Calculated properties

[r2SCAN] Nb3Mn3C (No. 109): formation energy from the elements = -0.3 eV per atom
[r2SCAN] BeB2O4 (No. 82): formation energy from the elements = -2.6 eV per atom
[HSE06] Be3H4Cl2 (No. 1): formation energy from the elements = -0.5 eV per atom
[r2SCAN] BeCN2 (No. 7), no spin: formation energy from the elements = -0.6 eV per atom
[r2SCAN] Ni4Ga3Al (No. 146): formation energy from the elements = -0.5 eV per atom
[r2SCAN+U] CoMn(TeO3)2 (Cm): formation energy from the elements = -1.4 eV per atom
[r2SCAN+rVV10] MgI2 (No. 205): formation energy from the elements = -1.1 eV per atom; vs experimental value: MgI2 (P-3m1): formation enthalpy -86 kcal/mol, or -1.24 eV/atom (298 K)
[r2SCAN+rVV10] Ba2SrAg3Sb3 (No. 182): formation energy from the elements = -0.9 eV per atom